First-principles data

Within PBE+D3, ordered Mg$_{0.5}$Zn$_{0.5}$O [P4/mmm, no. 123] is found to have an energy relative to the composition-weighted average of MgO and ZnO in their Fm-3m forms of -7.649 meV atom⁻¹.